First-principles data

Formula & Symmetry & Method & Result \\
\hline
MgTi2S4 & C2/m & r2SCAN meta-GGA & site-projected magnetic moment of Ti 0.74 μ_B \\
hexagonal In$_{2}$RuSc$_{6}$ & P$\bar{6}$2m, hexagonal & r2SCAN meta-GGA & site-projected magnetic moment of In -0.06 μ_B \\
monoclinic Rb$_{3}$PuP$_{2}$O$_{8}$ & C2/m, monoclinic & r2SCAN+U & site-projected magnetic moment of Pu 4.44 μ_B \\
tetragonal InCu$_{4}$Ti$_{3}$ & P4/mmm, tetragonal & r2SCAN meta-GGA & site-projected magnetic moment of Cu 0.06 μ_B \\
tetragonal GaCu$_{2}$BaSe$_{4}$ & I$\bar{4}$2m, tetragonal & r2SCAN meta-GGA & site-projected magnetic moment of Cu 0.05 μ_B \\
orthorhombic Pt$_{3}$Co$_{2}$V & Cmmm, orthorhombic & r2SCAN meta-GGA & site-projected magnetic moment of V -1.46 μ_B \\
orthorhombic PuCu$_{3}$Rb$_{4}$Cl$_{12}$ & Fmmm, orthorhombic & r2SCAN+U+rVV10 & site-projected magnetic moment of Pu 4.12 μ_B \\
tetragonal ZnCa$_{2}$SrBa & P4/mmm, tetragonal & r2SCAN meta-GGA & site-projected magnetic moment of Ba 0.16 μ_B; site-projected magnetic moment of Zn -0.13 μ_B \\
monoclinic ReCuF$_{6}$ & Cc, monoclinic & r2SCAN meta-GGA & site-projected magnetic moment of Cu -0.62 μ_B; site-projected magnetic moment of Re 1.31 μ_B \\
Sc3VNi12 & P4/mmm & r2SCAN meta-GGA & site-projected magnetic moment of V -0.07 μ_B \\
NbNi9Ga2 & P4/mmm & r2SCAN meta-GGA & site-projected magnetic moment of Nb -0.03 μ_B \\
Ti2CrRh & P4/mmm & r2SCAN meta-GGA & site-projected magnetic moment of Ti -0.35 μ_B; site-projected magnetic moment of Cr 1.62 μ_B \\
monoclinic Pt$_{3}$PdNi$_{6}$ & P2$_{1}$/m, monoclinic & r2SCAN meta-GGA & site-projected magnetic moment of Pd 0.29 μ_B \\
monoclinic PuBa$_{2}$Cs$_{3}$O$_{6}$ & C2/m, monoclinic & r2SCAN+U & site-projected magnetic moment of Pu 2.83 μ_B \\
rhombohedral Pa$_{2}$O$_{4}$F & R$\bar{3}$m, rhombohedral & r2SCAN meta-GGA & site-projected magnetic moment of Pa 0.40 μ_B \\
orthorhombic PdAgF$_{5}$ & Immm, orthorhombic & r2SCAN meta-GGA & site-projected magnetic moment of Ag 0.26 μ_B; site-projected magnetic moment of Pd -0.06 μ_B \\